Computed values

With PBEsol on r²SCAN+rVV10 geometries, we obtain for an unsupported 5-cation-layer ZrO2 (111) slab cleaved from the centrosymmetric orthorhombic Pbcn phase (indexed in a 5.0 × 5.6 × 5.2 Å basis, double-sided H2O adsorption, 4 per side per 48 Å² cell) (remark: the same calculation in r2SCAN+rVV10 missed its lab check; the Pbcn crystal isn't quite a minimum) a surface energy (mean of both faces, relative to the crystal and free H2O at 0 K) of -0.38 J m⁻² and a ΔE_ads per H2O vs. the bare slab (exothermic if negative) of -1.219 eV.
With r²SCAN on r²SCAN+rVV10 geometries, we obtain for an isolated slab with 6 metal-atom layers built from bulk P42/nmc HfO2 in the (110) orientation (indexed in a 3.6 × 3.6 × 5.2 Å basis, double-sided HCl adsorption, 2 per side per 26 Å² cell) (remark: not checked against measurements; it may have no barrier to the lower form; only metastable) a surface energy (mean of both faces, relative to the crystal and free HCl at 0 K) of 0.04 J m⁻² and an E_form from bulk monoclinic P21/c and free molecular HCl at 0 K of 159.8 meV per cation.
With PBEsol on r²SCAN+rVV10 geometries, we obtain for a vacuum-separated Hf0.5Zr0.5O2 (-101) slab containing 8 cation layers and constructed from the monoclinic structure (space group P21/c) (alternating Hf/Zr planes, optimized in-plane lattice constants, areas from the as-cut cell, no adsorbates) (remark: not checked against measurements) a surface energy (mean of both faces) of 1.36 J m⁻², a relative energy with the bulk monoclinic (P21/c) phase set to zero of 371.4 meV per cation and an absolute value of the vacuum-level discontinuity across the film of 0.00 eV.